When the O_As–Va_As complex in zinc-blende GaAs in No. 216 (M_tot = 0 μ_B at q = 0, M_tot = 1 μ_B at q = -1) is calculated with HISS (remark: one charge is never the lowest (negative U); the same atoms are lower as another defect), the configuration-coordinate difference ΔQ between the q = 0 and q = -1 equilibrium geometries is 4.30 amu^½ Å and the max. atomic displacement, 0/-1 is 0.44 angstrom.

We ran HISS on the Al_C–Va_C complex in C in No. 227 (M_tot = 1 μ_B at q = 0, M_tot = 2 μ_B at q = -1) and found that its configuration-coordinate difference ΔQ between the q = 0 and q = -1 equilibrium geometries is 1.48 amu^½ Å and its max. atomic displacement, 0/-1 is 0.27 angstrom.

We ran HISS on the point defect Cu_Hf in zircon-type HfSiO₄ (M_tot = 2 μ_B at q = -1, M_tot = 1 μ_B at q = -2) and found that its configuration-coordinate difference ΔQ between the q = -1 and q = -2 equilibrium geometries is 3.64 amu^½ Å and its max. atomic displacement, -1/-2 is 0.37 angstrom.

We ran DD-r2SCAN on the S_N–Sn_Ga complex in alpha-GaN (M_tot = 0 μ_B at q = +2, M_tot = 1 μ_B at q = +1, metastable state at q = +2) (remark: the pair isn't bound at some charges) and found that its configuration-coordinate difference ΔQ between the q = +2 and q = +1 equilibrium geometries is 3.26 amu^½ Å and its max. atomic displacement, +2/+1 is 0.25 angstrom.

We ran HISS on the point defect Oᵢ in cubic Y₂O₃ (M_tot = 1 μ_B at q = +1, M_tot = 0 μ_B at q = 0) and found that its configuration-coordinate difference ΔQ between the q = +1 and q = 0 equilibrium geometries is 3.90 amu^½ Å and its max. atomic displacement, +1/0 is 0.48 angstrom.

When the Va_O–Va_O complex in α-quartz SiO₂ in No. 154 (M_tot = 1 μ_B at q = +1, M_tot = 0 μ_B at q = 0, metastable state at q = 0) is calculated with DD-r2SCAN (remark: one charge is never the lowest (negative U)), the configuration-coordinate difference ΔQ between the q = +1 and q = 0 equilibrium geometries is 2.29 amu^½ Å and the max. atomic displacement, +1/0 is 0.35 angstrom.

When the Mo_In–Va_In complex in bixbyite In₂O₃ (on In bonded to 6 O at 2.19 Å on average and In bonded to 6 O at 2.19 Å on average, magnetization 1 μB per cell at charge +3 and 0 μB per cell at charge +2) is calculated with hybrid DFT (HSE06) (remark: one charge is never the lowest (negative U)), the configuration-coordinate difference ΔQ between the q = +3 and q = +2 equilibrium geometries is 3.49 amu^½ Å and the max. atomic displacement, +3/+2 is 0.14 angstrom.

When Sr on Al's site in wurtzite AlN in P63mc (net spin 3 μB at charge +2 and 2 μB at charge +1, in a metastable form at charge +1) is calculated with HISS (remark: the spin is unsure), the configuration-coordinate difference ΔQ between the q = +2 and q = +1 equilibrium geometries is 1.89 amu^½ Å and the max. atomic displacement, +2/+1 is 0.15 angstrom.